According to HSE06, interstitial O in amorphous In-Ga oxide (In:Ga = 2:1) (at a site where it rests at charge 0 as a peroxide ion, with O bonded to Ga at 2.02 Å, Ga at 2.02 Å, In at 2.30 Å, and O bonded to In at 2.20 Å, In at 2.21 Å, Fermi level at the conduction band minimum, against ½O2) (remark: a learned potential made the glass; not checked against measurements, and a related check on crystals missed; a single hole may be bound too weakly; one site in one model) has an energy of formation for charge state -1 of 0.64 eV.